DFT results

We ran r2SCAN on GeSi7 [P-4m2] ((001) plane strained biaxially by +3%) and found that its unit-cell parameter a is 3.984 Å, its c is 10.67 Å, its mass per unit volume is 2.640 g/cm^3, its mean nearest-neighbour distance is 2.393 Å, its minimum first-shell distance around Si is 2.387 Å and its maximum distance from Si to its first-shell neighbors is 2.420 Å.